With DFT (r2SCAN), we obtain for Ni12Tb2P7 [P-6] a number of 5d electrons per terbium atom in filled states of 2.6, a normalized first moment of the occupied Tb 5d projected density of states about E_F of -3.65 eV, a number of 3d electrons per nickel atom in filled states of 8.8, a normalized first moment of the occupied Ni 3d projected density of states about E_F of -2.45 eV, a number of 3p electrons per phosphorus atom in filled states of 3.8 and a normalized first moment of the occupied P 3p projected density of states about E_F of -5.37 eV.
Calculations on AlAg2La8 [C2/m] with DFT (r2SCAN) yield a number of 3p electrons per aluminum atom in filled states of 2.1 and a normalized first moment of the occupied Al 3p projected density of states about E_F of -1.26 eV.
Calculations on SnK2S3 [P-1] with r2SCAN+rVV10 yield a number of 3p electrons per potassium atom in filled states of 6.0, a DOS-weighted average of E − E_VBM over occupied K 3p states of -12.56 eV, a number of 5s electrons per tin atom in filled states of 1.1, a DOS-weighted average of E − E_VBM over occupied Sn 5s states of -7.73 eV, a number of 5p electrons per tin atom in filled states of 2.0 and a number of 3p electrons per sulfur atom in filled states of 4.9.
With r2SCAN+rVV10, we obtain for Bi2Sr3BaO [I4mm] a number of 2p electrons per oxygen atom in filled states of 5.4 and a DOS-weighted average of E − E_VBM over occupied O 2p states of -3.18 eV.
With DFT (r2SCAN), we obtain for Zn2Rh4CoHf [P4/mmm] a number of 3d electrons per zinc atom in filled states of 10 and a normalized first moment of the occupied Zn 3d projected density of states about E_F of -7.04 eV.
Calculations on Cr2La2C2N [C2/m] with DFT (r2SCAN) yield a number of 2p electrons per carbon atom in filled states of 3.2, a normalized first moment of the occupied C 2p projected density of states about E_F of -3.28 eV, a number of 2p electrons per nitrogen atom in filled states of 3.9 and a normalized first moment of the occupied N 2p projected density of states about E_F of -4.70 eV.
With DFT (r2SCAN), we obtain for Ba3Th2UN6 [C2/m] a number of 5p electrons per barium atom in filled states of 5.9, a normalized first moment of the occupied Ba 5p projected density of states about E_F of -13.80 eV, a number of 6d electrons per thorium atom in filled states of 1.8, a normalized first moment of the occupied Th 6d projected density of states about E_F of -3.01 eV, a number of 5f electrons per thorium atom in filled states of 0.6 and a normalized first moment of the occupied Th 5f projected density of states about E_F of -2.33 eV.
Calculations on CsGdC2O6 [P-1] with DFT (r2SCAN) yield a number of 5p electrons per cesium atom in filled states of 5.9, a DOS-weighted average of E − E_VBM over occupied Cs 5p states of -6.09 eV, a number of 5d electrons per gadolinium atom in filled states of 1.1, a DOS-weighted average of E − E_VBM over occupied Gd 5d states of -3.59 eV, a number of 4f electrons per gadolinium atom in filled states of 7.1 and a DOS-weighted average of E − E_VBM over occupied Gd 4f states of -2.61 eV.
Calculations on Bi2Pd9Mn [P4/mmm] with DFT (r2SCAN) yield a number of 6p electrons per bismuth atom in filled states of 2.9 and a normalized first moment of the occupied Bi 6p projected density of states about E_F of -4.65 eV.
With DFT (r2SCAN), we obtain for K3AsO3S [R3c] a number of 3p electrons per potassium atom in filled states of 6.0, a DOS-weighted average of E − E_VBM over occupied K 3p states of -11.89 eV, a number of 4s electrons per arsenic atom in filled states of 0.7, a DOS-weighted average of E − E_VBM over occupied As 4s states of -8.00 eV, a number of 4p electrons per arsenic atom in filled states of 1.5 and a DOS-weighted average of E − E_VBM over occupied As 4p states of -4.14 eV.
Calculations on Ta2Ni3Pt4 [C2/m] with DFT (r2SCAN) yield a number of 5d electrons per tantalum atom in filled states of 3.9, a normalized first moment of the occupied Ta 5d projected density of states about E_F of -3.41 eV, a number of 3d electrons per nickel atom in filled states of 8.8, a normalized first moment of the occupied Ni 3d projected density of states about E_F of -1.60 eV, a number of 5d electrons per platinum atom in filled states of 8.9 and a normalized first moment of the occupied Pt 5d projected density of states about E_F of -4.07 eV.
Calculations on C12H19BiCl2N2 [P-1] with r2SCAN+rVV10 yield a number of 2p electrons per nitrogen atom in filled states of 3.1, a DOS-weighted average of E − E_VBM over occupied N 2p states of -4.33 eV, a number of 1s electrons per hydrogen atom in filled states of 0.7, a DOS-weighted average of E − E_VBM over occupied H 1s states of -5.11 eV, a number of 2p electrons per carbon atom in filled states of 2.9 and a DOS-weighted average of E − E_VBM over occupied C 2p states of -4.67 eV.
Calculations on CrCuFr2Se4 [Fddd] with r2SCAN+rVV10 yield a number of 3d electrons per copper atom in filled states of 9.6, a normalized first moment of the occupied Cu 3d projected density of states about E_F of -2.47 eV, a number of 3d electrons per chromium atom in filled states of 4.9, a normalized first moment of the occupied Cr 3d projected density of states about E_F of -2.48 eV, a number of 4p electrons per selenium atom in filled states of 4.7 and a normalized first moment of the occupied Se 4p projected density of states about E_F of -2.44 eV.
With DFT (r2SCAN), we obtain for Sn2Ga2CaSr [P63/mmc] a number of 5p electrons per tin atom in filled states of 3.3 and a normalized first moment of the occupied Sn 5p projected density of states about E_F of -2.76 eV.
With DFT (r2SCAN), we obtain for tetragonal Cu3YBa2O6 a number of 5p electrons per barium atom in filled states of 5.9, a DOS-weighted average of E − E_VBM over occupied Ba 5p states of -11.85 eV, a number of 4d electrons per yttrium atom in filled states of 1.2, a DOS-weighted average of E − E_VBM over occupied Y 4d states of -4.14 eV, a number of 3d electrons per copper atom in filled states of 9.3 and a DOS-weighted average of E − E_VBM over occupied Cu 3d states of -2.56 eV.
Calculations on InLa6Sb2Te3 [C2/m] with r2SCAN+rVV10 yield a number of 5p electrons per indium atom in filled states of 2.3, a normalized first moment of the occupied In 5p projected density of states about E_F of -0.70 eV, a number of 5s electrons per antimony atom in filled states of 1.5, a normalized first moment of the occupied Sb 5s projected density of states about E_F of -9.16 eV, a number of 5p electrons per antimony atom in filled states of 3.7 and a normalized first moment of the occupied Sb 5p projected density of states about E_F of -2.30 eV.